Simulation summary

crystal; symmetry; theory; result
Fr5Br2Cl3; C2/m; r2SCAN+rVV10; "Vzz at the Br nucleus 0.88 ×10²¹ V/m²; electric field gradient asymmetry η at the bromine nucleus 0.00; Br quadrupolar coupling constant CQ (absolute value) 6.56 MHz; highest ν_NQR(Br) 3.28 MHz"
YFe7Co5; Imm2; r2SCAN; μ_Y -0.31 Bohr magnetons
Ba2MgFe2B2P4O18; P1; r2SCAN+U; "mean atoms-in-molecules (AIM) charge on Ba 1.70 e; mean atoms-in-molecules (AIM) charge on Mg 1.76 e; mean atoms-in-molecules (AIM) charge on Fe 1.54 e; mean atoms-in-molecules (AIM) charge on B 2.43 e; mean atoms-in-molecules (AIM) charge on P 3.87 e; mean atoms-in-molecules (AIM) charge on O -1.59 e"
Ni(NH3)2Br2; C2/m; r2SCAN+U+rVV10; "electron effective mass along the c axis 1.7 m0; electron m* (∥ b) 4.5 m0"